Calculated properties

crystal, space group, system, theory, remark, substitution energy E_sub [eV]
BaPd4Bi2, #136, "Sb substitutional on Bi, 1 in every 8 substituted", vdW-DF3-opt2, doubtful: it includes the strain energy of another functional's geometry, -0.55